Within PBE+D3(BJ), aluminum antimonide is found to have a bulk elastic modulus of 55 GPa. In the lab, AlSb (F-43m) shows a bulk modulus of 58 GPa (zincblende).
Within PET-OMat-S (machine-learned potential), Al4AsSb2P (Pm) is found to have a bulk elastic modulus of 58 GPa.
Within PET-OMat-S (machine-learned potential), InGa3AlP5 (R3m) is found to have a bulk elastic modulus of 73 GPa.
Within PBE+D3(BJ), cadmium chloride (R-3m) (in the CdBr2 lattice) is found to have a bulk elastic modulus of 6 GPa.
TaRe2 (I4/mmm) was studied in PET-OMat-S (machine-learned potential), where its bulk elastic modulus equals 290 GPa.
beta-NiMn was studied in PBEsol, where its bulk elastic modulus equals 174 GPa.
Ta4Ti2C3N3 (P-62m) was studied in SevenNet-l3i5 (machine-learned potential), where its bulk elastic modulus equals 286 GPa.
Within MACE-MPA-0 (machine-learned potential), CuFeZr2O6 (R3) is found to have a bulk elastic modulus of 152 GPa.